Simulation summary

We ran DFT (r2SCAN) on Ga substituting for Ge in V4GeSe8 (F-43m) (1 in 4) (remark: doubtful) and found that its net spin moment of the cell is 29.15 μB.
When a Ti-on-Bi substitution in Bi2Ge3O9 (P63/m, no. 176) (sublattice concentration 1/4) is calculated with LDA+U, the net spin moment of the cell is 0.998 μB and the largest spin moment on one atom is 0.881 μB.
We ran DFT-PBEsol on a Ta-on-Mo substitution in scheelite-type strontium molybdate(VI) (sublattice concentration 1/4) and found that its net spin moment of the cell is 1 μB and its largest spin moment on one atom is 0.164 μB.
When a Zr-on-Hg substitution in mercury(II) telluride (F-43m, no. 216) (sublattice concentration 1/16) is calculated with DFT (r2SCAN) (remark: doubtful: the moment doesn't fit the electron count, so bands are partly filled on this k-mesh), the net spin moment of the cell is 1.75 μB and the largest spin moment on one atom is 0.831 μB.
We ran GAM on Sb substituting for Ta in NiTa2O6 (P42/mnm) (1 in 8) and found that its net spin moment of the cell is 8 μB and its largest spin moment on one atom is 1.557 μB.
We ran M06-SX on a N-on-S substitution (site 1 of 3) in Pb5SnS3Se3 (P3m1, no. 156) (sublattice concentration 1/9) (remark: doubtful) and found that its net spin moment of the cell is 0.498 μB and its largest spin moment on one atom is 0.038 μB.
When a Bi-on-Cu substitution in chalcopyrite CuBS2 (sublattice concentration 1/8) is calculated with DFT (r2SCAN) (remark: doubtful: the moment doesn't fit the electron count, so bands are partly filled on this k-mesh), the net spin moment of the cell is 0.591 μB and the largest spin moment on one atom is 0.104 μB.
We ran DFT (r2SCAN) on Li12Cu3Se2Br13 (Cm, no. 8) (two widely spaced dopants) (remark: doubtful: the moment doesn't fit the electron count, so bands are partly filled on this k-mesh) and found that its net spin moment of the cell is 0.995 μB and its largest spin moment on one atom is 0.482 μB.